DFT results

| crystal | space group | system | theory | remark | result |
|---|---|---|---|---|---|
| 4H-SiC | P63mc | Al on Si's site, 4H polytype, charge 0, spin 1/2, on the hexagonal site of Si, about C1 symmetry, nucleus: C with 4 Si at 1.89 to 1.90 Å, 6.25 Å from the atom with the most spin | DD-PBE0 on HSE06 geometries | the cell is far too small for this state; sensitive to the k-mesh; rough, as it's sensitive to the k-mesh | carbon-13 contact hyperfine coupling 2.91 MHz; dipolar ¹³C hyperfine coupling constant T (A∥ = a<sub>iso</sub> + 2T) 4.86 MHz |
| diamond (carbon) | - | Zn<sub>C</sub>, charge +1, spin 3/2, about Td symmetry, nucleus: C with 4 C at 1.50 to 1.55 Å, 1.5 Å from the atom with the most spin, mean of 12 alike | HSE06 | - | carbon-13 contact hyperfine coupling -4.19 MHz; dipolar ¹³C hyperfine coupling constant T (A∥ = a<sub>iso</sub> + 2T) 1.07 MHz; atomic spin population (Voronoi partitioning) 0.015 electrons; net s-electron spin within the atom's projector augmented-wave sphere -0.002 electrons; p-orbital spin population in the atom's PAW sphere 0.005 electrons |